First-principles data

Task: estimate the DFT-PBE result for ordered Sn0.5Ge0.5Se0.5S0.5 in Pm, #6 (3/3 superlattice).
Answer: average distance from Se to its 6 nearest neighbors 2.957 angstrom